Computed values

When a neutral titanium-site vacancy in ZrTi₂N₃ (space group P3̄m1) (24-atom supercell) is calculated with PBEsol, the density of states within about 0.4 eV of the Fermi energy is 0.339 states/eV per atom. When Cu₆AlBi (space group P6̄m2) is calculated with vdW-DF-cx, the density of states within about 0.4 eV of the Fermi energy is 0.306 states/eV per atom. When Ag substituting for Pt in PtInAl (space group I-4m2) (under +3.6% of biaxial strain in the (001) plane, 25% Ag) is calculated with SCAN, the density of states within about 0.4 eV of the Fermi energy is 0.350 states/eV per atom. We ran TPSS on a zirconium dopant on a scandium site in B1 ScN (1 of 16 replaced) and found that its density of states within about 0.4 eV of the Fermi energy is 0.068 states/eV per atom.